Computed values

orthorhombic RhVO4 (Pnc2) / DD-r²SCANH with spin-orbit coupling / smallest vertical gap relative to the band gap E_g, both from DD-r2SCANH: 0.40 eV
vacancy-ordered double perovskite Cs2HfI6 / DD-r²SCANH with spin-orbit coupling / smallest vertical gap relative to the band gap E_g, both from DD-r2SCANH: 0.00 eV
Cu3PSeS3 (Pmn21) / DD-r²SCANH with spin-orbit coupling / smallest vertical gap relative to the band gap E_g, both from DD-r2SCANH: 0.08 eV
zinc-blende CuCl (F-43m) / DD-r²SCANH with spin-orbit coupling / smallest vertical gap relative to the band gap E_g, both from DD-r2SCANH: 0.00 eV
KNbO3 (P4mm) / DD-r²SCANH with spin-orbit coupling / smallest vertical gap relative to the band gap E_g, both from DD-r2SCANH: 0.90 eV
rhombohedral Li7N2Cl (R-3m) / DD-r²SCANH / smallest vertical gap relative to the band gap E_g, both from DD-r2SCANH: 0.12 eV
rutile SnO2 (P42/mnm) / DD-r²SCANH with spin-orbit coupling / smallest vertical gap relative to the band gap E_g, both from DD-r2SCANH: 0.00 eV
vacancy-ordered double perovskite Cs2SnBr6 (Fm-3m) / DD-r²SCANH with spin-orbit coupling / smallest vertical gap relative to the band gap E_g, both from DD-r2SCANH: 0.00 eV
tetragonal K3Ca2H7 (I4/mmm) / DD-r²SCANH / smallest vertical gap relative to the band gap E_g, both from DD-r2SCANH: 0.07 eV
monoclinic Ca3MgSi2O8 (C2/c) / DD-r²SCANH / smallest vertical gap relative to the band gap E_g, both from DD-r2SCANH: 0.06 eV
cubic Li2WO4 (Fd-3m) / DD-r²SCANH with spin-orbit coupling / smallest vertical gap relative to the band gap E_g, both from DD-r2SCANH: 0.03 eV
KLaF4 (I41/amd) / DD-r²SCANH with spin-orbit coupling / smallest vertical gap relative to the band gap E_g, both from DD-r2SCANH: 0.00 eV
enargite-type Cu3PS4 / DD-r²SCANH with spin-orbit coupling / smallest vertical gap relative to the band gap E_g, both from DD-r2SCANH: 0.12 eV
Na2Li3AuS3 (Aem2) / DD-r²SCANH with spin-orbit coupling / smallest vertical gap relative to the band gap E_g, both from DD-r2SCANH: 0.02 eV
3R-MoS2 (R3m) / DD-r²SCANH with spin-orbit coupling / smallest vertical gap relative to the band gap E_g, both from DD-r2SCANH: 0.67 eV
monoclinic B2O3 (C2) / DD-r²SCANH / smallest vertical gap relative to the band gap E_g, both from DD-r2SCANH: 0.00 eV